Computed values

Al5Mo (R-3c, rhombohedral)
functional: LDA
D(E) averaged from about 0.4 eV below to about 0.4 eV above EF: 0.271 states/eV per atom

Ta5GaSi2 (I4/mcm), neutral Ta vacancy (4-fold site), 32-atom cell
functional: optB88-vdW
D(E) averaged from about 0.4 eV below to about 0.4 eV above EF: 0.417 states/eV per atom